DFT results

When the gas-phase dissociation GaMe2(NH3) → GaMe2 + NH3 is calculated with CCSD(T)//ωB97X-D3(BJ) (remark: not checked against measurements), the bond dissociation energy (BDE) at 0 K is 0.59 eV.
We ran ωB97M-V//ωB97X-D3(BJ) on the gas-phase dissociation SnCl3(NMe2) → SnCl2(NMe2) + Cl (remark: not checked against measurements) and found that its bond dissociation energy (BDE) at 0 K is 3.29 eV.
When the gas-phase dissociation OCH2CF3 → CF3CHO + H (parent molecule: 2,2,2-trifluoroethoxyl radical) is calculated with r²SCAN-D4//ωB97X-D3(BJ) (remark: not checked against measurements), the bond dissociation energy (BDE) at 0 K is 1.20 eV.
When the reaction MnO(OH)2(g) → Mn(OH)2(g) + O(g) is calculated with PBE0-D3(BJ)//ωB97X-D3(BJ) (remark: not checked against measurements; the double hybrid and the other functionals disagree), the bond dissociation energy (BDE) at 0 K is 2.99 eV.
When the reaction CoOF2(g) → CoF2(g) + O(g) is calculated with PBE0-D3(BJ)//ωB97X-D3(BJ) (remark: not checked against measurements), the bond dissociation energy (BDE) at 0 K is 1.68 eV.
When the reaction TiClI(g) → TiCl(g) + I(g) is calculated with B2GP-PLYP-D3(BJ)//ωB97X-D3(BJ) (remark: not checked against measurements), the bond dissociation energy (BDE) at 0 K is 3.70 eV.
We ran ωB97M-V//ωB97X-D3(BJ) on the gas-phase dissociation W(O)Me2 → W(O)Me + CH3 (remark: not checked against measurements; a ground state's spin is unsure) and found that its bond dissociation energy (BDE) at 0 K is 3.32 eV.
When the gas-phase dissociation Ir(EtCp)(C2H4)2 → Ir(C2H4)2 + EtCp is calculated with r²SCAN-D4//ωB97X-D3(BJ) (remark: not checked against measurements), the bond dissociation energy (BDE) at 0 K is 3.59 eV.
When the gas-phase dissociation MoO(OMe) → MoO + OCH3 is calculated with PBE0-D3(BJ)//ωB97X-D3(BJ) (remark: not checked against measurements), the bond dissociation energy (BDE) at 0 K is 4.33 eV.
We ran PBE0-D3(BJ)//ωB97X-D3(BJ) on bond scission in a free GeF2(OH) molecule to form GeF2 and OH (remark: not checked against measurements) and found that its bond dissociation energy (BDE) at 0 K is 1.93 eV.
We ran PBE0-D3(BJ)//ωB97X-D3(BJ) on bond scission in a free CoI(CO) molecule to form CoI and CO (remark: not checked against measurements) and found that its bond dissociation energy (BDE) at 0 K is 1.89 eV.
When the gas-phase dissociation TaF5(OMe2) → TaF4(OMe2) + F is calculated with B2GP-PLYP-D3(BJ)//ωB97X-D3(BJ) (remark: not checked against measurements), the bond dissociation energy (BDE) at 0 K is 6.36 eV.
We ran r²SCAN-D4//ωB97X-D3(BJ) on bond scission in a free Co(PF3)3 molecule to form Co(PF3)2 and PF3 (remark: not checked against measurements; the double hybrid and the other functionals disagree) and found that its bond dissociation energy (BDE) at 0 K is 1.80 eV.
When bond scission in a free Si(SiH3)F2 molecule to form SiF2 and SiH3 is calculated with CCSD(T)//ωB97X-D3(BJ) (remark: not checked against measurements), the bond dissociation energy (BDE) at 0 K is 1.15 eV.
When the gas-phase dissociation SiMe3(NHSiMe3) → SiMe2(NHSiMe3) + CH3 is calculated with PBE0-D3(BJ)//ωB97X-D3(BJ) (remark: not checked against measurements), the bond dissociation energy (BDE) at 0 K is 3.77 eV.
When the gas-phase dissociation Ru(chd)(CO) → Ru(CO) + chd (chd: 1,3-cyclohexadiene) is calculated with B2GP-PLYP-D3(BJ)//ωB97X-D3(BJ) (remark: not checked against measurements), the bond dissociation energy (BDE) at 0 K is 2.97 eV.